thermal ALD of RuAl on Al/Ru-terminated RuAl(110) from [RuCl2(CO)3]2, then Al(CH3)3, doses: 10 Pa for 2 s then 100 Pa for 10 s, with 5 s purges
functional: a mean-field microkinetic model on RPBE//rev-vdW-DF2 (worse than guessing on published processes)
remark: this model missed its lab check; growth from the precursor alone may be false; the model has no sink for the precursor's carbon, so any that stays limits growth; saturation is unsure, as dense layers rebuild the surface; no growth of RuAl, with solid C favoured; that may be false, as this functional puts deposition too far uphill
net Al growth per cycle (400 °C): 0.00 atoms/nm²
net Ru growth per cycle (400 °C): 0.00 atoms/nm²

cubic indium sesquioxide, substitutional Cr on the In site, charge +2, spin 1/2, on the In site with 6 O at a mean 2.19 Å, about C2 symmetry, nucleus: In with 6 O at 2.12 to 2.32 Å, 3.35 Å from the atom with the most spin, mean of 2 alike
functional: HSE06
remark: the isotropic part lacks core polarization
isotropic ¹¹⁵In hyperfine coupling a: 57.0 MHz
axial ¹¹⁵In hyperfine coupling b (A∥ = a + 2b): 2.95 MHz

clean (100)-oriented TiN surface, Ta atom (bonded to 5 F, and to N of the surface) of intact adsorbed TaF5, coverage = 0.86/nm2
functional: RPBE ΔSCF on r2SCAN+rVV10 geometries
remark: not checked against measurements; less sure for a transition metal in a compound
core-level Ta 4f7/2 binding-energy shift (relative to Ta bonded to 5 F in gaseous TaF5, after adding the adsorbate-free surface's work function): -7.24 eV

HBr on hydroxyl-covered α-Al<sub>2</sub>O<sub>3</sub> (0001) with μ1-OH and bridging OH densities of 5.1 and 5.1 nm⁻², respectively, adsorbed as the whole molecule, 0.73 per square nanometre
functional: r2SCAN+rVV10
remark: at best metastable, as a reacted form is lower in r2SCAN+rVV10
shortest hydrogen bond (O-H···Br, from the surface's H to the acceptor): 2.74 Å
largest change in Br-H bond length on adsorption: 0.008 Å

O-vacancy defect near the interface between SiO<sub>2</sub> and GaN(1-100), 0.7 Å into the amorphous SiO2 from interface 1, total charge +2, reaction: H in the O vacancy + H on a nearby anion → the vacancy + H2
functional: HSE06 + transition-state theory with a kT/h prefactor
remark: one path at one site in one model; the H2 is bound to the site; not checked against measurements
log10 of the zero-point-corrected forward rate per second (at 125 °C): 7.3
log10 of the zero-point-corrected forward rate per second (at 400 °C): 9.8
log10 of the zero-point-corrected reverse rate per second (at 125 °C): 4.2
log10 of the zero-point-corrected reverse rate per second (at 400 °C): 8.0

ordered Ga<sub>0.75</sub>Al<sub>0.25</sub>P (P-43m), substitutional Ir on the Al site, ordered alloy
functional: r2SCAN
remark: the spin is unsure
unpaired electrons (charge +2): 0.0

hydroxylated (010) surface of β-Ga<sub>2</sub>O<sub>3</sub> with terminal and bridging OH densities of 5.8 and 5.8 nm⁻², respectively, reaction OH* + NH3 → NH2* + H2O (surface group's replacement), in-plane supercell area 1.37 nm²
functional: transition-state theory on rev-vdW-DF2//r2SCAN+rVV10
remark: not checked against measurements; the barrier may be largely the molecule's release from another site; the products lie above the transition state
log10 of the rate of crossing the barrier in s⁻¹ (from the gas at 1 Torr, per free site, 200 °C): 2.3
log10 of the rate of crossing the barrier in s⁻¹ (from the gas at 1 Torr, per free site, 300 °C): 2.3
log10 of the rate of crossing the barrier in s⁻¹ (from the gas at 1 Torr, per free site, 400 °C): 2.3
log10 of the rate constant of crossing the barrier in s⁻¹ (from the adsorbed state, 100 °C): 0.9
log10 of the rate constant of crossing the barrier in s⁻¹ (from the adsorbed state, 200 °C): 3.5
log10 of the rate constant of crossing the barrier in s⁻¹ (from the adsorbed state, 300 °C): 5.1

intact Al–O bond close to the Al<sub>2</sub>O<sub>3</sub>/GaN(0001) interface, 1.1 Å into the amorphous Al2O3 from interface 2, the N face, (000-1), of GaN against Al2O3, total charge 0, reaction: Al-O + H2 → Al-H + H-O
functional: HSE06
remark: one path at one site in one model; not checked against measurements
forward barrier: 1.63 eV
reverse barrier: 0.36 eV
reaction energy (final less initial state): 1.26 eV

α-In<sub>2</sub>Se<sub>3</sub>-like monolayer Ga<sub>2</sub>S<sub>3</sub>, in a form with both metals fourfold, on the polar form's lattice
functional: r2SCAN+rVV10
remark: not checked against measurements
energy relative to the polar form: 92.14 meV per 5-atom cell

uncoated rutile-phase SnO<sub>2</sub>(110), ordered monolayer of the carboxylic acid C8H8O2 (R-COOH → RCOO* + H*, R = benzyl, H* on a surface anion)
functional: rev-vdW-DF2
remark: not checked against measurements; sensitive to the slab's thickness; a small difference, which magnifies errors
reaction energy per added molecule (on going from 2.33 to 3.11 per nm², negative if favourable): -2.1 eV

4H-silicon carbide, substitutional Ag on the Si site, 4H host, defect of charge -3 at the Si site having 4 C atoms between 1.88 and 1.89 Å away
functional: r2SCAN
Bader charge of C (one atom 2.1 Å from the defect's centre): -2.56 e
Bader charge of C (mean over 3 atoms 2.2 Å from the defect's centre): -2.57 e
Bader charge of Si (mean over 3 atoms 3.0 Å from the defect's centre): 2.74 e
Bader charge of Si (mean over 6 atoms 3.1 Å from the defect's centre): 2.75 e
Bader charge of Si (mean over 3 atoms 3.2 Å from the defect's centre): 2.74 e

alpha-quartz germanium oxide (P3<sub>1</sub>21), substitutional Hf on the Ge site, spin magnetic moments of 1 and 0 μB in charge states +1 and 0, respectively
functional: HISS
mass-weighted displacement ΔQ between the charge states (+1/0): 3.47 amu^½ Å
largest displacement of an atom between the charge states (+1/0): 0.19 Å

interstitial Mn impurity in hydrogenated silicon carbonitride dielectric (amorphous SiCN:H, [H] = 39 at.%), q = +1, average of the lowest-energy sites of the cells
functional: r2SCAN
remark: this method missed its lab check; the glass is a bond-switching model
distance from Mn to its nearest atom: 1.92 Å

zircon (ZrSiO<sub>4</sub>), vacant O site, net spin moment: 1 μB for charge -1, 0 μB for charge -2, metastable defect configuration for charge -1
functional: r2SCAN
remark: the spin is unsure; a lower electronic state was found; such energies were too low in their lab check
vertical photoionization energy (electron release from charge -2): 0.98 eV
vertical emission energy if radiative (hole capture at charge -2): 4.25 eV

monoclinic ZrO2 (P21/c), Mg on Zr's site next to Nb on Zr's site, charge -2, spin 1/2, about C1 symmetry, nucleus: O with 3 Zr at 2.13 to 2.27 Å and 1 Nb at 2.19 Å, 2.19 Å from the atom with the most spin
functional: r2SCAN on HSE06 geometries
remark: the sign means little, as η is near 1
quadrupole coupling eQVzz/h of ¹⁷O: 0.99 MHz

indium(III) phosphide, P-on-In antisite complexed with substitutional S on the P site, charge +1, atom: S with 3 In at 2.52 Å and 1 P at 3.16 Å, part of the defect
functional: r2SCAN ΔSCF
remark: such values missed their lab check, which had only other elements; one k-point can split like atoms by about 0.3 eV
core-level S 2p binding-energy shift (relative to S on P's site at charge +1): -0.86 eV
initial-state part of the S 2p shift (relative to S on P's site at charge +1): -0.99 eV
final-state (screening) part of the S 2p shift (relative to S on P's site at charge +1): 0.13 eV

amorphous In-Ga-Zn oxide (In:Ga:Zn = 3:1:2), O atom (bonded to 2 In and 2 Zn; 3.29 Å from the defect) at an O vacancy (charge 0; the missing O was bonded to 3 In and 1 Ga; nearest metals In at 1.9 Å, In at 2.1 Å, In at 2.3 Å, Ga at 2.9 Å and Zn at 3.3 Å)
functional: LAK on r2SCAN geometries
remark: such values missed their lab check; a learned potential made the glass
quadrupole coupling C_Q of ¹⁷O: 2.35 MHz

antipolar orthorhombic (Pbca) ZrO2 with Mg on 3.12% of the cation sites and Mo on 3.12% of the cation sites, stress-free, one quasi-random Zr30MgMoO64 cell
functional: r2SCAN+rVV10
effective coordination number of Mg: 6.3
mean bond length of Mg: 2.170 Å
effective coordination number of Zr: 6.8
mean bond length of Zr: 2.146 Å
effective coordination number of Mo: 6.4
mean bond length of Mo: 1.976 Å

copper (Fm-3m), Ni_Cu + N_i defect complex, separated by 1.80 Å, 4 host atoms adjacent to both, 5 Cu around N, 108-site supercell
functional: r2SCAN
shortest N-Cu distance: 1.92 Å

(110)-oriented germanium in which every top surface atom carries one H atom, etch step (*Ge)Ge(OH)3 + H2O(g) + NH3(g) → *GeH + Ge(OH)4(g) + NH3(g) (H2O breaking the last Ge-Ge back bond, with NH3 as the proton's relay; once the site has reacted with 2 H2O), A<sub>cell</sub> = 1.36 nm²
functional: r2SCAN+rVV10
remark: may include the relief of strain in an etched pit
zero-point correction to the reaction energy (from the separated reactants to the separated products): -0.03 eV

clean silicon (001) 2×1 surface under an equibiaxial in-plane strain of −1.5%, neutral Al atom on Si's site, in-plane supercell area 2.29 nm²
functional: HSE06-D3(BJ)//r2SCAN+rVV10
remark: r2SCAN+rVV10 missed its lab check; its electronic state is in doubt; may include the trapping of the dopant's carrier
segregation energy from the ninth atomic layer to the top atomic layer (negative if favourable): -1.43 eV
segregation energy from the ninth atomic layer to the third atomic layer (between the dimer rows) (negative if favourable): -0.61 eV
segregation energy from the ninth atomic layer to the fourth atomic layer (between the dimer rows) (negative if favourable): -0.25 eV
segregation energy from the ninth atomic layer to the sixth atomic layer (negative if favourable): -0.06 eV

single H substituting for one O in amorphous In–W oxide of composition In:W = 5:1, q = +1, μ₃-H with r(In–H) = 1.96, 2.03, 2.25 Å and shortest r(O···H) = 2.56 Å
functional: r2SCAN
remark: a learned potential made the glass; this method's wavenumbers just missed their lab check
highest harmonic wavenumber of H: 1220 cm-1
Bader charge of H: -0.49 e

niobium trialuminide (I4/mmm), D022 structure, shear on the (110) plane in the [1-10] direction, remaining stresses relaxed to zero
functional: r2SCAN
remark: past the first instability in r2SCAN
lowest phonon frequency (over a small supercell's wavevectors without the translations, negative if imaginary, at 19.2% shear strain): -1.87 THz

non-crystalline Ga-Zn oxide of metal composition Ga:Zn = 1:2, Ga atom (neighbours O at 1.82, 1.83 and 1.85 Å; H at 1.71 Å; nearest metal Zn at 3.07 Å; 1.71 Å from the defect) at an O vacancy holding one H (charge +1; as H on metal; the missing O was bonded to 3 Ga; nearest metals Ga at 1.8 Å, Ga at 1.9 Å, Ga at 2.5 Å, Zn at 3.4 Å and Zn at 3.6 Å)
functional: LAK ΔSCF on r2SCAN geometries
remark: not checked against measurements; a learned potential made the glass; includes a lasting rearrangement of the glass; without the cell's charged background, about 0.2 eV higher per unit of positive charge
core-level Ga 2p binding-energy shift (relative to its element's mean in the defect-free film): 0.57 eV